DFT results

With DFT (r2SCAN), we obtain for Gd3Mg3AuTl2 (P-62m) a plasma frequency of 2.46 eV, a r.m.s. Fermi speed of 3.73 ×10⁵ m/s, a ρλ of 35.0 ×10⁻¹⁶ Ω m², a smallest principal plasma frequency of 1.65 eV, a plasma frequency along the direction where it is highest of 3.57 eV and a ρλ along the most favorable axis of 18.2 ×10⁻¹⁶ Ω m².

Calculations on PdSe2 (Pbcn) with DFT (r2SCAN) yield a plasma frequency of 2.58 eV, a r.m.s. Fermi speed of 2.96 ×10⁵ m/s, a ρλ of 23.9 ×10⁻¹⁶ Ω m², a smallest principal plasma frequency of 2.44 eV, a plasma frequency along the direction where it is highest of 2.69 eV and a ρλ along the most favorable axis of 21.8 ×10⁻¹⁶ Ω m².

Calculations on GaSnGe2 (I-42d) with DFT (r2SCAN) yield a plasma frequency of 5.03 eV, a r.m.s. Fermi speed of 7.19 ×10⁵ m/s, a ρλ of 15.9 ×10⁻¹⁶ Ω m², a smallest principal plasma frequency of 5.00 eV, a plasma frequency along the direction where it is highest of 5.08 eV and a ρλ along the most favorable axis of 15.6 ×10⁻¹⁶ Ω m².

Calculations on BaCuF6 (R-3m) with DFT (r2SCAN) yield a plasma frequency of 1.02 eV, a r.m.s. Fermi speed of 1.27 ×10⁵ m/s, a ρλ of 62.1 ×10⁻¹⁶ Ω m², a smallest principal plasma frequency of 0.28 eV, a plasma frequency along the direction where it is highest of 1.24 eV and a ρλ along the most favorable axis of 42.6 ×10⁻¹⁶ Ω m².